DFT results

one Xe atom on free-standing monolayer h-BN with a ten-atom hole (two fused rings) whose 8 rim atoms each carry one H, the relaxed defect's two sides differ, and one is called the upper / HSE06-D3(BJ) on r²SCAN+rVV10 geometries (remark: r2SCAN+rVV10 missed its lab check on the few such cases measured) / adsorption energy (in its physisorption well on the upper side, negative if bound) -0.191 eV / adsorption energy (in its physisorption well on the way out below, negative if bound) -0.168 eV